Computed values

formula	symmetry	case	theory	remark	result
SiO2 on Si(001)	-	Si dangling bond (backed by three Si, a centre of the Pb family) near the interface, 0.9 Å into the Si from interface 1, total charge +1, reaction: Si-H + H on an anion → bare Si + H2	DFT-HSE06	one path at one site in one model; the H2 is bound to the site; may include a change elsewhere in the stack; this method missed its lab check	transition-state energy relative to the isolated neutral dangling bond, gas-phase H$_{2}$ and a hole at the Si valence-band maximum 0.62 eV; energy of the final state with respect to the bare neutral dangling bond, a free H$_{2}$ molecule and a hole at the silicon valence band maximum 0.14 eV
bare GaN(10-10)	-	etch step (*N)2(*NH)GaCl → the surface without it + GaCl(g) (GaCl leaving; once the site has reacted with 1 HCl), 0.99 nm² cell	r²SCAN+rVV10	-	slab HOMO energy vs. vacuum before the reaction step -6.34 eV; slab LUMO energy vs. vacuum before the reaction step -4.35 eV; vacuum-aligned highest occupied level of the product slab, free of gaseous products -5.53 eV; vacuum-referenced energy of the slab's lowest unoccupied state after reaction and desorption of any volatile product -5.02 eV
aqueous Si(CH$_{2}$SiH$_{3}$)$_{2}$F-CH$_{2}$SiH$_{3}$ + HF reaction (Si-C cleavage, SiC or SiCO cluster model)	-	3 further explicit waters, etchant at 1 mol/L, associative path	ωB97M-V/SMD//B3LYP-D4	this method missed its lab check; the change with temperature is unreliable	overall free-energy barrier ΔG‡ (80 °C, largest climb from the reactants or any earlier minimum) 174.4 kJ/mol; common logarithm of the transition-state theory (TST) rate per bond per second in 1 molar etchant at 80 °C -12.9
Al(dmap)(CH3) adsorbed on Al-terminated θ-CuAl2(001)	-	dmap: 1-dimethylamino-2-propoxide	rev-vdW-DF2	this method missed its lab check	E$_{form}$ (ref. Al(s), CH$_{4}$(g), H$_{2}$O(g), NH$_{3}$(g), H$_{2}$(g)) 2.28 eV
wurtzite-phase Al$_{0.67}$Sc$_{0.33}$N in which phosphorus occupies 2.08% of the anion positions	-	stress-free, one quasi-random Al32Sc16PN47 cell	DFT-HSE06	-	ε$_{⊥}$^S (static, E ⊥ c) 9.44; ε$_{zz}$ (static, z ∥ c) at constant strain 13.26
hydrogenated a-SiCN containing 39 atom % H (Si$_{36}$N$_{22}$C$_{28}$H$_{54}$ supercell)	-	reaction Si-N + HCl → Si-Cl + H-N of one molecule with one Si-N bond, at one 1.77 Å bond picked as typical, with the attacked Si bonded to 3 N and 1 C, and the leaving N to 3 Si at angles of 118° and 122° to the bond	rev-vdW-DF2 on r²SCAN+rVV10 geometries	barely checked against measurements; the glass is a bond-switching model; probably about 0.2 eV too low, to judge by coupled cluster on molecules; the highest of 2 saddles	energy of the activated complex relative to the free gas and the bare glass 0.27 eV
the gas-phase reaction tmeda → CH3N(CH3)CH2CH2 + N(CH3)2	-	tmeda: tetramethylethylenediamine	CCSD(T)//PBE0-D3(BJ)	not checked against measurements	298 K enthalpy of reaction 325.1 kJ/mol
hydroxylated monoclinic HfO2(-111), with 2.3 terminal OH and 2.3 bridging OH per nm²	-	F atom (bonded to S; one of 5 alike) of intact adsorbed SF6, coverage 0.76 per nm²	r²SCAN ΔSCF on r²SCAN+rVV10 geometries	not checked against measurements; less sure, as electrons probably drifted into a level that the hole pulls down	ΔBE(F 1s) vs. F bonded to S in SF$_{6}$(g) -0.91 eV; electronic relaxation part of the fluorine 1s XPS shift, referenced to F attached to S in SF$_{6}$ vapour -1.29 eV
Al7 N8 Sc1	Cm	Ni on the Sc site (Ni$_{\mathrm{Sc}}$), an ordered alloy	DD-RSH-CAM	-	d$_{NN}$(Ni–N) at q = +1 1.88 Å; Ni off-site displacement, q = +1 0.04 Å; d$_{NN}$(Ni–N) at q = 0 1.91 Å; Ni off-site displacement, q = 0 0.04 Å; d$_{NN}$(Ni–N) at q = -1 2.02 Å; Ni off-site displacement, q = -1 0.04 Å
reaction Ru(C6H6)(chd)* → Ru(cyclo[CCHCHCHCHCH])(chd)* + H* on Ru(0001) precovered with 7.5 H per nm²	-	1.59 nm² cell, chd: 1,3-cyclohexadiene	harmonic transition-state theory on rev-vdW-DF2	this method missed its lab check on clean surfaces' barriers; any barrier to entering the layer is left out; may be too fast, as any rise to the separated fragments isn't counted	log10 of the reactive sticking coefficient at 300 °C, neglecting site blocking by the layer 0.0
single S_Si defect 0.5 Å beneath the Si-terminated t-MoSi$_{2}$(112) surface	-	-	RPBE on rescaled rev-vdW-DF2 geometries	the same calculation in rev-vdW-DF2 missed its lab check on pure metals; metastable, as a structure with a displaced host atom lies lower	incorporation energy of S in place of Si (vs. gaseous H$_{2}$S less H$_{2}$ for S, crystalline Si for the removed atom) 0.04 eV; segregation energy ΔE$_{seg}$ referenced to a like site 4.4 Å beneath the surface (negative values favour this site) -1.40 eV
the gas-phase dissociative electron attachment e⁻ + SbH2(vinyl) → SbH(vinyl) + H⁻	-	-	B2GP-PLYP-D3(BJ)//ωB97X-D3(BJ)	not checked against measurements	thermochemical threshold E$_{th}$(0 K) 2.14 eV
monolayer WS$_{2}$ capped with amorphous HfO$_{2}$	-	Hf atom (bonded to 6 O at 1.96 to 2.34 Å; 2.2 Å into the amorphous HfO2 from the interface) in a stack	HSE06 ΔSCF on HSE06+D3(BJ) geometries	atoms' shifts narrowly missed their lab check; one small model of the interface; the frozen core made Hf's shifts 21% too large in test molecules	ΔE$_{B}$(Hf 4f) referenced to the average line position inside the a-HfO$_{2}$ layer -0.23 eV
the reaction SiCl* + H* → HCl* + Si* on Si-terminated CoSi2(111)	-	-	r²SCAN+rVV10//rev-vdW-DF2	the same calculation in rev-vdW-DF2 missed its lab check	activation energy relative to the separately adsorbed reactants 2.30 eV
SiO2 on the polar faces of 4H-SiC	-	O atom (bonded to 2 Si at 1.58 to 1.84 Å with an angle of 115°; 1.8 Å from the defect's centre; 3.0 Å into the amorphous SiO2 from the interface at the Si face (0001) of 4H-SiC) at a Si dangling bond (backed by three O) (charge -1; 4.7 Å into the amorphous SiO2 from the interface at the Si face (0001) of 4H-SiC) in a stack	HSE06 ΔSCF	atoms' shifts narrowly missed their lab check; one small model of the interface	O 1s binding energy shift relative to the average inside the defect-free amorphous SiO$_{2}$ -2.72 eV
bare amorphous InGaZnO4	-	C atom (bonded to 3 H and Si; one of 3 alike) of intact adsorbed SiMe3Cl, coverage 0.86 per nm²	HSE06 ΔSCF on r²SCAN+rVV10 geometries	its lab check passed, but had no case like this; one small patch, and a learned potential made the glass; at best metastable, as a reacted form is lower	carbon 1s ionisation energy referred to the adsorbate-free surface's vacuum level after calibration against a single measured line 290.28 eV
scission of surface-bound CoH(PF$_{2}$)(PF$_{3}$) into surface-bound CoH(PF$_{3}$) and PF$_{2}$ on the Al/Co termination of CoAl(110)	-	-	harmonic transition-state theory on RPBE//rev-vdW-DF2	a ligand is bound by another atom than usual; the program warned about an electronic state; may include the slab's own magnetism	log10 of the reverse reaction rate per site in s⁻¹ at unit coverages and 300 °C 8.8
diamond cubic Si	Fd-3m	Al on Si's site next to interstitial Fe, charge +1, spin 2, about Cs symmetry	DD-PBE0 on HSE06 geometries	-	combined contribution of all aluminum atoms to the net spin magnetisation 0.10 electrons; combined contribution of all iron atoms to the net spin magnetisation 2.77 electrons; combined contribution of all silicon atoms to the net spin magnetisation 1.13 electrons
TiO$_{2}$:Hf (rutile, 1 Hf_Ti in 8 f.u.)	-	(110) film at 0% biaxial strain, space group C2/m, the ideal rutile cell's axes a ≤ b	DFT (LDA)	the same calculation in r2SCAN+rVV10 missed its lab check; for one orientation of the dopants; r2SCAN+rVV10 missed a lab check of how strain shifts anatase's soft mode; undoped rutile TiO2 comes out much too soft	soft-mode wavenumber along a 50 cm⁻¹; polar soft-mode frequency ω$_{SM}$ along b 50 cm⁻¹; c-axis soft-mode frequency 84 cm⁻¹; soft-mode fraction of the ionic dielectric constant along a 0.34; ratio of the soft-mode dielectric strength to the ionic permittivity along b 0.34; Δε$_{soft}$/ε$_{ion}$ along c 0.46
gas-phase reaction TaF$_{4}$(OH)⁻ → TaF$_{3}$(OH)⁻ + F	-	-	ωB97M-V//ωB97X-D3(BJ)	not checked against measurements	E$_{diss}$ at 0 K 5.41 eV
water molecule taken up intact or as two OH groups by an amorphous oxide of indium, gallium and zinc in the atomic ratio 3:1:2	-	at a site beside a void where it rests at charge 0 as two hydroxyls, with O bonded to Ga at 2.10 Å, In at 2.31 Å, In at 2.42 Å, and O bonded to Ga at 1.93 Å, In at 2.12 Å, Zn at 2.40 Å	DFT-HSE06	a learned potential made the glass; not checked against measurements, and a related check on crystals missed; one site in one model; includes a lasting rearrangement of the glass	relative energy of the two-OH form (intact molecule taken as zero) -0.82 eV
gas-phase reaction Rh(acac)(cod) → Rh(CH3)(cod) + CH3C(O)CHCO	-	acac: acetylacetonate, cod: 1,5-cyclooctadiene	r²SCAN-D4//PBE0-D3(BJ)	the same calculation in ωB97M-V missed its lab check on main-group barriers; the saddle lies below the separated products; a bond opens before this saddle, over an unknown barrier	ΔH‡(298 K), single step 158.2 kJ/mol
vacancy-compensated La-doped Pca2₁ Hf$_{0.75}$Zr$_{0.25}$O$_{2}$, La on 12.5% of cation sites and vacancies on 3.12% of O sites	-	stress-free, one quasi-random Hf21Zr7La4O62 cell, single domain, axis 1 the long one and 3 along the polarization as counted from fluorite	DFT (LDA)	not checked against measurements; functionals disagree widely	piezoelectric strain coefficient d33,f of a laterally clamped film, along c -1.75 pm/V
ML NbOBr$_{2}$ (structure type: NbOI$_{2}$)	-	at +4% biaxial strain, uniform polarization reversal at fixed lattice, s is the path length over all atoms	r²SCAN+rVV10	not checked against measurements	polar displacement of the metals along the metal-oxygen chain axis at s = 0.09 Å 0.22 Å; polar displacement of the metals along the metal-oxygen chain axis at s = 0.15 Å 0.19 Å; polar displacement of the metals along the metal-oxygen chain axis at s = 0.25 Å 0.12 Å; polar displacement of the metals along the metal-oxygen chain axis at s = 0.39 Å 0.03 Å; polar displacement of the metals along the metal-oxygen chain axis at s = 0.48 Å 0.00 Å
Au1 Cl1 Te2	Cmcm	r2SCAN structure, axes a < c < b	PBEsol + Boltzmann transport with a constant mean free path	the same calculation in r2SCAN missed its lab check; without dispersion, so weakly bound layers or chains may lie too far apart; its Fermi surface is small, so slight doping could change this greatly; a component's sign depends on the scattering that is assumed; so anisotropic that a polycrystal's value can lie far from the mean; numerically unsure, as it hardly conducts in one direction	ordinary R$_{H}$ at 295 K (H ∥ a, low-field limit, negative if electron-like) -386 ×10⁻¹⁰ m³/C; low-field ordinary Hall constant at 295 K for a field applied along the b direction (positive if hole-like) 7.76 ×10⁻¹⁰ m³/C; 295 K low-field ordinary Hall coefficient (B along c, electrons negative, holes positive) -67.6 ×10⁻¹⁰ m³/C; directional mean of the ordinary Hall coefficient for ω$_{cτ}$ ≪ 1 at 295 K (R$_{H}$ < 0 for electrons) -149 ×10⁻¹⁰ m³/C
gas-phase dissociative ionization e⁻ + Nb(NtBu)Br → NbBr⁺ + NtBu + 2 e⁻	-	-	PBE0-D3(BJ)//ωB97X-D3(BJ)	not checked against measurements	thermochemical threshold E$_{th}$(0 K) 12.45 eV
bare W(110) surface	-	reaction Mo(cht)(CO)3 → Mo(cht)(CO)2* + CO* (Mo(cht)(CO)3 = tricarbonyl(cycloheptatriene)molybdenum), 1.13 nm² cell, gas at 10 Pa	transition-state theory on rev-vdW-DF2//r²SCAN+rVV10	this method missed its lab check on sticking probabilities; the adsorbed molecule has a nearly broken bond; the product can fall back, so it assumes a further step that takes 1 s; with estimated vibrations	log₁₀ of the net reaction rate per surface site (s⁻¹) at 150 °C, side reactions ignored 3.1; log₁₀ of the net reaction rate per surface site (s⁻¹) at 250 °C, side reactions ignored 2.4; log₁₀ of the net reaction rate per surface site (s⁻¹) at 350 °C, side reactions ignored 1.9; log₁₀ of the net reaction rate per surface site (s⁻¹) at 450 °C, side reactions ignored 1.5
gaseous CHI	-	name: iodomethylene	CCSD(T)//ωB97X-D3(BJ)	a ground state's spin is unsure; spin-contaminated	vertical ionization energy 8.91 eV; adiabatic IP 8.52 eV
amorphous Si$_{3}$N$_{4}$ surface with 4.3 NH$_{2}$ nm⁻² and 4.3 NH nm⁻²	-	reaction N-H* + MoO2Cl2 → N-MoO2Cl* + HCl at a full inhibitor layer of butyltrihydroxysilane (bound by Si(nBu)(OH)3 + NH2* → SiC4H11O3* + NH3; 3.4 per nm²), less one molecule per cell,, 1.16 nm² cell, gas at 10 Pa	transition-state theory on optB88-vdW//r²SCAN+rVV10	not checked against measurements; an unconfirmed saddle; its edge-sharing tetrahedra may be unusually reactive; one patch of a glass that a learned potential made; the reference layer relaxed to a lower form; the separated products may be too high; the slab has a lower form; with estimated vibrations	log₁₀ of the net reaction rate per surface site (s⁻¹) at 250 °C, side reactions ignored 3.2; log₁₀ of the net reaction rate per surface site (s⁻¹) at 400 °C, side reactions ignored 2.9; log₁₀ of the net reaction rate per surface site (s⁻¹) at 550 °C, side reactions ignored 2.7
Ca-Ti co-doped wurtzite AlN with 16.7% Ca and 16.7% Ti on the cation sites	-	(0001) film at +2% biaxial strain, one quasi-random Al32Ca8Ti8N48 cell	DFT-r2SCAN	not checked against measurements	longitudinal sound velocity v$_{33}$^D 8.52 km s⁻¹
monoclinic ZrO$_{2}$, space group P21/c, doped with strontium (3.12% of cation sites) and containing 1.56% compensating oxygen vacancies	-	clamped to the polar phase's (001) plane at +1% biaxial strain, in its own lowest orientation, one quasi-random Zr31SrO63 cell	DFT-r2SCAN	not checked against measurements	smallest of the three pseudocubic lattice parameters 5.128 Å; intermediate pseudocubic lattice constant 5.288 Å; longest cell edge in the pseudocubic setting 5.350 Å
an isolated pair of neutral N and Ar atoms	-	lowest electronic state found, classical scattering by the repulsive part of the potential, by centre-of-mass energy	scalar-relativistic CCSD(T)	not checked against measurements	momentum-transfer cross section at 100 eV 2.06 Å²; momentum-transfer cross section at 300 eV 1.18 Å²; momentum-transfer cross section at 1000 eV 0.484 Å²; momentum-transfer cross section at 3000 eV 0.189 Å²